First-principles data

Compound	Theory	Result
BAs(110) on a MgSb2O6(101) substrate	r2SCAN+rVV10 with HSE06 band edges	ΔEv (BAs relative to MgSb2O6) 2.33 eV; ΔEc (BAs relative to MgSb2O6) 0.811 eV
Sb2Te3(0001) on a cubic C(111) substrate	r2SCAN+rVV10 with HSE06 band edges	ΔEv (Sb2Te3 relative to C) 1.38 eV; ΔEc (Sb2Te3 relative to C) -3.71 eV